When an individual Sn atom on the (100) surface of Ir is calculated with r2SCAN+rVV10, the nearest-neighbor Ir distance at the saddle point of the minimum-barrier hop is 2.62 Å, the perpendicular height at the transition state for the most favourable hop, referenced to the clean surface's highest atom is 2.24 Å, the Bader charge at the saddle point of the lowest-barrier hop is 0.69 e and the Hirshfeld spin moment (absolute value) of the diffusing adatom at the top of the lowest hopping barrier is 0.00 μ_B.